{"compound": "clean Co(0001) surface", "system": "Cl atom (bonded to 3 Co of the surface; one of 2 alike) of reacted AlMeCl2 (split into CH3Al (on Co) and 2 × Cl (on Co)), surface concentration Γ = 1.19 nm⁻²", "method": "r2SCAN+rVV10", "remark": "other products may be lower", "shortest bond length Cl-Co (to the surface) [Å]": 2.33, "longest bond length Cl-Co (to the surface) [Å]": 2.34, "height above the adsorbate-free surface's top heavy atom [Å]": 1.9}